Simulation summary

amorphous HfO2 surface bearing 6.7 OH groups per nm², reaction O-H* + Hf(NMe2)4 → O-Hf(NMe2)3* + HNMe2 (Hf(NMe2)4 = tetrakis(dimethylamido)hafnium) at a full inhibitor layer of pyrrole (bound by pyrrole + OH* → C4H4N* + H2O; 3.3 per nm²), less one molecule per cell,, 1.19 nm² cell, gas at 10 Pa | transition-state theory on r2SCAN+rVV10 (remark: not checked against measurements; one patch of a glass that a learned potential made; the top may be a constrained point on the way into the layer; with estimated vibrations) | log10 of the site-normalized net reaction rate in s⁻¹ at 150 °C, with competing channels neglected 4.0 | log10 of the site-normalized net reaction rate in s⁻¹ at 250 °C, with competing channels neglected 2.5 | log10 of the site-normalized net reaction rate in s⁻¹ at 350 °C, with competing channels neglected 1.1